Calculated properties

compound; space group; system; functional; remark; result
GaSb; F-43m; knocked-on gallium atom, E_PKA = 8.29 eV, one run, T = 0 K, 144 atoms, CN = 4 (Sb), initial velocity ≈3° off [110] and 38° off the PKA→bonded neighbor vector, impact parameter b = 0.2 Å to Ga 4.3 Å ahead; r2SCAN molecular dynamics; -; "potential energy increase ΔU with respect to the ideal lattice after 5.19 fs 0.24 eV; potential energy increase ΔU with respect to the ideal lattice after 7.57 fs 0.50 eV; potential energy increase ΔU with respect to the ideal lattice after 12.48 fs 1.31 eV; potential energy increase ΔU with respect to the ideal lattice after 17.72 fs 2.36 eV; potential energy increase ΔU with respect to the ideal lattice after 26.6 fs 3.19 eV; potential energy increase ΔU with respect to the ideal lattice after 39.79 fs 2.46 eV"
AlF3; -; knocked-on fluorine atom, α-AlF3, 2 Al neighbours, 176-atom supercell at 0 K, PKA ≈3° off a bond axis pointing away from that neighbour, 29° from the closest bond direction, 57° from c, impact parameter 0.8 Å with the F atom 5.0 Å ahead, single trajectory at E_PKA = 39.1 eV; r2SCAN molecular dynamics; -; potential energy increase ΔU with respect to the ideal lattice after 342.76 fs 13.52 eV
HfO2; -; knocked-on oxygen atom, monoclinic baddeleyite lattice (a < b < c, β = 99°), single 22.6 eV recoil of an atom with 3-fold Hf coordination, simulation box of 192 atoms at 0 K, initial velocity roughly 3° from [010] and 40° from the vector to a bonded neighbor, along a line passing 1.2 Å from the O atom 2.5 Å in front; PBEsol on r2SCAN geometries; not checked against measurements; trajectory maximum of E_pot − E_pot(perfect crystal) 14.88 eV
Si3N4; -; knocked-on nitrogen atom, single run in a 182-atom β-Si3N4 supercell at 0 K, 46.9 eV primary knock-on atom on a threefold axis with 3 Si nearest neighbours, launched roughly 3° off [10-10], 6° from head-on with one of them, on a line missing the Si atom 1.7 Å ahead by 0.2 Å; PBEsol on r2SCAN geometries; not checked against measurements; trajectory maximum of E_pot − E_pot(perfect crystal) 34.31 eV